1. CsCl-type VMn, -3% isotropic strain within the (001) plane: PBE electronic DOS g(EF) 0.350 states/eV per atom, average band velocity magnitude at EF 5.094 10⁵ m/s, energy difference ΔE with respect to the unstrained lattice 39.02 meV/atom, mean biaxial stress (tension positive) -17.70 GPa